Simulation summary

YNiInSi2 [I-4m2] by DFT-PBEsol -> E_form -0.4 eV/atom
Er2SbSe [R-3m] by PET-OMat-S (machine-learned potential) -> E_form -1.4 eV/atom
MoAgNi2 [I4/mmm, no. 139] by LAK -> E_form 0.4 eV/atom
Y3Hf2ZrP6 [C2/m, no. 12] by DFT-r2SCAN -> E_form -1.7 eV/atom
FeC2N2S2 [P-1, no. 2] by DFT-HSE06 (remark: doubtful: it includes the strain energy of another functional's geometry) -> E_form 0.1 eV/atom
MgAlB4 [P6/mmm, no. 191] by TM -> E_form -0.2 eV/atom
CsK2TlCl4 [P2/m] by DFT-r2SCAN -> E_form -2.0 eV/atom
chalcopyrite-type zinc tin phosphide by WC -> E_form -0.2 eV/atom [lab value: formation enthalpy -86.6 kJ/mol]